When an O vacancy near the interface of SiO2 on polar 4H-SiC surfaces (2.6 Å into the amorphous SiO2 from interface 2, the C face, (000-1), of 4H-SiC against SiO2, total charge 0, reaction: Si-Si + H2 → Si-H + H-Si) is calculated with RPBE + transition-state theory with a kT/h prefactor (remark: one path at one site in one model; not checked against measurements), the decadic logarithm of the forward rate constant in 1/s, corrected for zero-point energy, at 125 °C is -15.2, the decadic logarithm of the forward rate constant in 1/s, corrected for zero-point energy, at 400 °C is -3.5, the log10(k_reverse [s⁻¹]) at 125 °C, incl. ZPE is -22.3 and the log10(k_reverse [s⁻¹]) at 400 °C, incl. ZPE is -7.7. We ran HSE06 + transition-state theory with a kT/h prefactor on a Si₂Ge≡Si• centre near the interface of SiO2 on Si0.75Ge0.25(110) pseudomorphically strained to Si (0.8 Å into the Si0.75Ge0.25 from interface 2, total charge 0, reaction: Si-H → bare Si + H in a nearby bond) (remark: one path at one site in one model; more than one step, with one saddle converged; this method missed its lab check) and found that its decadic logarithm of the forward rate constant in 1/s, corrected for zero-point energy, at 125 °C is -20.5 and its decadic logarithm of the forward rate constant in 1/s, corrected for zero-point energy, at 400 °C is -6.6.